- OH adsorbed on amorphous SiO2 with 4.1 OH per nm², coverage 0.69 per nm², intact: r²SCAN+rVV10 (remark: distant slab atoms move, so it may depend on the cell's size; one small patch, and a learned potential made the glass; the surface is metastable, as it has a lower form; a bond of the surface opens) net Bader charge on the adsorbate -0.84 e, vacuum level shift on adsorption -0.08 eV, magnitude of the adsorbate's Hirshfeld spin moment 0.00 μB
- N on O's site in amorphous InGaZnO4, at an O site originally bonded to Zn at 1.96 Å, In at 2.03 Å, In at 2.08 Å: hybrid DFT (HSE06) (remark: a learned potential made the glass; not checked against measurements, and a related check on crystals missed; a single hole may be bound too weakly; one site in one model) transition level below conduction band (+1/0) 1.43 eV, transition level below conduction band (0/-1) 0.15 eV, transition level above valence band (+1/0) 0.95 eV, transition level above valence band (0/-1) 2.23 eV
- bare (0001) face of ruthenium, reaction HfCp(NMe2)3 → Hf(C5H5)(NMe2)2* + NMe2* (HfCp(NMe2)3 = (cyclopentadienyl)tris(dimethylamido)hafnium) at a full inhibitor layer of ethanol (bound by EtOH → C2H5O* + ½ H2; 5.7 per nm²), less one molecule per cell,, 1.57 nm² surface unit cell, gas-phase pressure of 10 Pa: transition-state theory on optB88-vdW//r²SCAN+rVV10 (remark: not checked against measurements; a product has no bond to the surface, and might desorb; an unconfirmed saddle; the inhibitors move aside, over an unknown barrier; with estimated vibrations) log10 of the net rate per site in s⁻¹, ignoring competing reactions (150 °C) -13.5, log10 of the net rate per site in s⁻¹, ignoring competing reactions (250 °C) -12.2, log10 of the net rate per site in s⁻¹, ignoring competing reactions (350 °C) -11.4
- bare monoclinic HfO2(-111), one impact of a neutral 35 eV Ar atom, incident along the normal, aimed at a point 0.1 Å from the middle of the widest gap between the top atoms, on a line that passes 0.30 Å from O 2.0 Å below the top and 1.78 Å from Hf 1.5 Å below the top, slab at 0 K, depths below the host's highest atom, negative above it: r²SCAN molecular dynamics (remark: one trajectory, not a mean) kinetic energy of the slab (at 1 fs) 0.00 eV, kinetic energy of the slab (at 6 fs) 0.00 eV, kinetic energy of the slab (at 11 fs) 0.00 eV, kinetic energy of the slab (at 16.1 fs) 0.04 eV, kinetic energy of the slab (at 21.3 fs) 0.35 eV, kinetic energy of the slab (at 27.4 fs) 3.89 eV
- (2×1)-reconstructed Si(100) surface with each dimer atom capped by one H, N atom (in C6H19AlN3; bonded to H, 2 C and Al) of reacted Al(NMe2)3 (turned into C6H19AlN3 (with H from the slab, on Si)), adsorbed at a surface density of 0.85 × 10¹⁴ per cm²: r²SCAN on r²SCAN+rVV10 geometries (remark: other products may be lower) Bader charge of N (ground state) -1.31 e, Bader charge of N (with the core hole, counting its charge) -1.28 e, adsorbate's gain of Bader electrons with the core hole (which overstates the charge transfer) 0.17